First-principles data

With r2SCAN, we obtain for UPAs (P4/nmm) a calculated E_gap of 0.00 eV.
With HSE06, we obtain for Be2BO3H (R-3c, rhombohedral) a calculated E_gap of 7.73 eV.
With PBEsol, we obtain for AgGaS2 (Amm2) a calculated E_gap of 0.00 eV. In the lab, AgGaS2 (I-42d) shows a band gap of 2.7 eV (300 K, thermal gap).
Calculations on ordered Y3RhAl2.5In0.5Ge2 (Amm2, orthorhombic) with rev-vdW-DF2 yield a calculated E_gap of 0.00 eV.